At the PW6B95-D3(BJ)//ωB97X-D3(BJ) level, the gas-phase ligand exchange Al(N(CH3)2)3 + Si2H6 → AlH(N(CH3)2)2 + CH3N(CH3)SiH2SiH3 (remark: not checked against measurements; the saddle lies below the separated products) shows a 298 K activation enthalpy for the singlet channel measured from the separated-reactant asymptote of 7.0 kJ/mol.

According to HSE06, a vacancy–tungsten defect pair (VO–WHf) in monoclinic HfO2 (charge 0, spin 1, on the O site with 4 Hf at a mean 2.20 Å, about C1 symmetry, nucleus: O with 2 Hf at 2.04 to 2.10 Å and 1 W at 2.06 Å, 2.06 Å from the atom with the most spin) has a smallest-magnitude principal value of the ¹⁷O hyperfine tensor of 2.51 MHz, a principal component of A(¹⁷O) with the second-largest magnitude of -5.01 MHz, a ¹⁷O principal hyperfine coupling constant (largest in magnitude) of 7.19 MHz and a core-polarisation term of the isotropic ¹⁷O HFCC of 2.87 MHz.

According to HSE06 on r2SCAN geometries, an O atom (bonded to 4 In; 3.00 Å from the defect) at interstitial H (charge -1; as a hydroxyl; nearest metals In at 2.6 Å, In at 2.8 Å, In at 2.8 Å, In at 2.8 Å and In at 3.2 Å) in amorphous In-Zn oxide (In:Zn = 2:1) (remark: such values missed their lab check; a learned potential made the glass; it may ionize in a larger cell; metals trap two of the electrons, and in HSE06 such forms are almost never as stable as charge +1; includes a lasting rearrangement of the glass) has a ¹⁷O quadrupole coupling constant (C_Q) of 1.96 MHz.

According to r2SCAN+rVV10//rev-vdW-DF2, H atom adsorbed on Mo(110) at an I precoverage of 5.3 nm⁻² (surface cell area 1.12 nm²) (remark: the same calculation in rev-vdW-DF2 missed its lab check on clean surfaces) has a formation energy referenced to gas-phase H2 of -0.71 eV and a ΔΔE_ads vs. clean surface (positive = weaker binding) of 0.10 eV.

At the r2SCAN on HSE06 geometries level, a vacancy–nitrogen defect pair (VGe–NGe) in diamond-cubic Ge (No. 227) (at the measured lattice, charge -2, spin 1/2, about Cs symmetry, nucleus: Ge with 4 Ge at 2.45 to 2.47 Å, 4.28 Å from the atom with the most spin, mean of 2 alike) (remark: probably depends on the cell's size; sensitive to the k-mesh; the isotropic part lacks core polarization) shows an isotropic hyperfine coupling A_iso of the ⁷³Ge nucleus of -5.89 MHz and a uniaxial part (A∥ − A_iso)/2 of the Ge-73 hyperfine tensor of -1.29 MHz.

At the rev-vdW-DF2 level, the band of the Si-H stretch of SiH bonded to three Si (one mode per cell) at the reacting site before the step Si-H* + B2H6 → Si-B2H5* + H2 on Si(100)-(2×1), with one H on each dimer atom (1.2 nm² cell) shows an average length of the stretching bonds of 1.505 Å.

At the rev-vdW-DF2//r2SCAN+rVV10 level, the reaction GaCl3(TMEDA)* + 3 H* (on O) → Ga vacancy holding 3 H + GaCl3(TMEDA)(g) (TMEDA = tetramethylethylenediamine) at a top Ga atom (originally bonded to 3 O) on bare (010) surface of β-Ga2O3 (1.37 nm² surface cell) (remark: not checked against measurements; a state may be metastable; the surface is metastable, as it has a lower form) shows an E_des of the etch product of 3.01 eV.

According to RPBE//r2SCAN+rVV10, a neutral Zn atom on Ga's site in clean GaAs(001)-c(4×4)β, strained by −3.0% in its plane (1.20 nm² surface cell) (remark: r2SCAN+rVV10 missed its lab check) has a segregation energy, atomic layer 9 → atomic layer 3 (negative values favor segregation) of 0.06 eV, a segregation energy, atomic layer 9 → atomic layer 5 (negative values favor segregation) of -0.01 eV and a ΔE(9→7) for segregation between atomic layers (negative if favourable) of -0.02 eV.